[HSE06] N dangling bond (backed by three Ga) with added H near the interface of Al2SiO5 on GaN(0001), interface 2 (Al₂SiO₅ on N-polar GaN(0001̄)), 1.3 Å into the GaN (remark: one site in one model; a lower structure may be missing; not checked against measurements): passivation reaction energy relative to H₂ molecules, with the Fermi level at GaN midgap (negative if exothermic) = -2.33 eV
[transition-state theory on r2SCAN+rVV10] a-HfO₂ slab with 6.7 surface OH per nm², reaction [C11H19O2]* + HfCp(NMe2)3 → NMe2* + [C11H19O2]Hf(C5H5)(NMe2)2* (HfCp(NMe2)3 = (cyclopentadienyl)tris(dimethylamido)hafnium) at a full inhibitor layer of 2,2,6,6-tetramethyl-3,5-heptanedione (enol) (bound by Hthd + OH* → C11H19O2* + H2O; 1.7 per nm²), less one molecule per cell,, 10 Pa gas pressure, 1.19 nm² cell (remark: not checked against measurements; from a constrained structure, not a true saddle; one patch of a glass that a learned potential made; with estimated vibrations): log10 of the frequency factor for reaction of the adsorbed molecule in s⁻¹ at 250 °C = 11.0, log10(k/s⁻¹) from the adsorbed state at 250 °C = -14.0